{"compound": "CdO6RuSr2", "space_group": "C2/m, no. 12", "method": "r2SCAN", "Sr-4d N(E_F) per eV per Sr atom": 0.089, "Cd-4d N(E_F) per eV per Cd atom": 0.036, "Ru-4d N(E_F) per eV per Ru atom": 2.14, "O-2p N(E_F) per eV per O atom": 0.52}
{"compound": "PSSc2", "space_group": "R-3m, no. 166", "method": "r2SCAN", "Sc-3d N(E_F) per eV per Sc atom": 0.62, "P-3p N(E_F) per eV per P atom": 0.062, "S-3p N(E_F) per eV per S atom": 0.067}
{"compound": "Ca2Ge3Ni4Rh", "space_group": "P-4m2, no. 115", "method": "r2SCAN", "Ca-3d N(E_F) per eV per Ca atom": 0.36, "Ni-3d N(E_F) per eV per Ni atom": 0.90, "Rh-4d N(E_F) per eV per Rh atom": 1.46, "Ge-4s N(E_F) per eV per Ge atom": 0.063, "Ge-4p N(E_F) per eV per Ge atom": 0.51}
{"compound": "CaIn3Pt4Sr2", "space_group": "P-4m2, no. 115", "method": "r2SCAN", "Sr-4d N(E_F) per eV per Sr atom": 0.38, "Ca-3d N(E_F) per eV per Ca atom": 0.29, "Pt-5d N(E_F) per eV per Pt atom": 0.28, "In-5s N(E_F) per eV per In atom": 0.087, "In-5p N(E_F) per eV per In atom": 0.60}
{"compound": "ScAu4In", "space_group": "Cmmm", "method": "r2SCAN", "Sc-3d N(E_F) per eV per Sc atom": 0.78, "Au-5d N(E_F) per eV per Au atom": 0.050, "In-5s N(E_F) per eV per In atom": 0.077, "In-5p N(E_F) per eV per In atom": 0.30}
{"compound": "Co3Ge5Tb2", "space_group": "Ibam, no. 72", "method": "r2SCAN", "Tb-5d N(E_F) per eV per Tb atom": 0.48, "Co-3d N(E_F) per eV per Co atom": 0.75, "Ge-4s N(E_F) per eV per Ge atom": 0.029, "Ge-4p N(E_F) per eV per Ge atom": 0.23}
{"compound": "La3Cu2In9", "space_group": "Immm", "method": "r2SCAN", "La-5d N(E_F) per eV per La atom": 0.90, "La-4f N(E_F) per eV per La atom": 0.085, "Cu-3d N(E_F) per eV per Cu atom": 0.10, "In-5s N(E_F) per eV per In atom": 0.057, "In-5p N(E_F) per eV per In atom": 0.21}
{"compound": "AlIr4Sc2Si3", "space_group": "P-4m2, no. 115", "method": "r2SCAN", "Sc-3d N(E_F) per eV per Sc atom": 1.08, "Ir-5d N(E_F) per eV per Ir atom": 0.45, "Al-3p N(E_F) per eV per Al atom": 0.52, "Si-3p N(E_F) per eV per Si atom": 0.42}
{"compound": "IrTaTi2", "space_group": "P4_2/mmc, no. 131", "method": "r2SCAN", "Ti-3d N(E_F) per eV per Ti atom": 0.75, "Ta-5d N(E_F) per eV per Ta atom": 0.54, "Ir-5d N(E_F) per eV per Ir atom": 0.29}
{"compound": "Au2Si2Y", "space_group": "I4/mmm, no. 139", "method": "r2SCAN", "Y-4d N(E_F) per eV per Y atom": 0.38, "Au-5d N(E_F) per eV per Au atom": 0.074, "Si-3p N(E_F) per eV per Si atom": 0.21}
{"compound": "Ag3BaGa", "space_group": "Imma, no. 74", "method": "r2SCAN", "Ba-5d N(E_F) per eV per Ba atom": 0.58, "Ag-4d N(E_F) per eV per Ag atom": 0.045, "Ga-4s N(E_F) per eV per Ga atom": 0.057, "Ga-4p N(E_F) per eV per Ga atom": 0.58}
{"compound": "Mg2MoPt9", "space_group": "P4/mmm, no. 123", "method": "r2SCAN", "Mo-4d N(E_F) per eV per Mo atom": 1.08, "Pt-5d N(E_F) per eV per Pt atom": 0.73}
{"compound": "CuMgZn3", "space_group": "Cmcm, no. 63", "method": "r2SCAN", "Cu-3d N(E_F) per eV per Cu atom": 0.073, "Zn-3d N(E_F) per eV per Zn atom": 0.006}
{"compound": "NiSc2Zn", "space_group": "P4/mmm, no. 123", "method": "r2SCAN", "Sc-3d N(E_F) per eV per Sc atom": 0.65, "Ni-3d N(E_F) per eV per Ni atom": 0.40, "Zn-3d N(E_F) per eV per Zn atom": 0.013}
{"compound": "HfMn2O8Ta", "space_group": "Cmmm, no. 65", "method": "r²SCAN+U", "Mn-3d N(E_F) per eV per Mn atom": 0.43, "Hf-5d N(E_F) per eV per Hf atom": 0.043, "Ta-5d N(E_F) per eV per Ta atom": 0.070, "O-2p N(E_F) per eV per O atom": 0.085}
{"compound": "FeNiO6Sr2", "space_group": "Fm-3m, no. 225", "method": "r²SCAN+U", "Sr-4d N(E_F) per eV per Sr atom": 0.020, "Ni-3d N(E_F) per eV per Ni atom": 0.14, "Fe-3d N(E_F) per eV per Fe atom": 0.067, "O-2p N(E_F) per eV per O atom": 0.53}